(0001) surface of β-Si3N4 covered by 6.0 NH2 and 6.0 NH per nm², reaction N-H* + ZrCp(NMe2)3 → N-Zr(C5H5)(NMe2)2* + HNMe2 (first ligand exchange), 1.50 nm² cell | rev-vdW-DF2//r²SCAN+rVV10 (remark: not checked against measurements) | binding energy before reaction (negative if bound): -0.79 eV | ΔE_rxn from the separated reactants to the separated products: -0.32 eV | ΔE_rxn from the separated reactants to the separated products, at the most favourable site found: -0.37 eV | reaction energy from separated reactants to adsorbed products, before desorption: 0.14 eV
Si(100)-2×1 with both atoms of every dimer capped by a single H, reaction Si-H* + SiH3(NiPr2) → Si-SiH3* + HNiPr2 (ligand exchange on a hydrogen-ended surface), 1.18 nm² cell | HSE06-D3(BJ)//r²SCAN+rVV10 (remark: not checked against measurements) | binding energy before reaction (negative if bound): -0.56 eV | ΔE_rxn from the separated reactants to the separated products: -0.19 eV | reaction energy from separated reactants to adsorbed products, before desorption: -0.53 eV | desorption energy of the gaseous product: 0.34 eV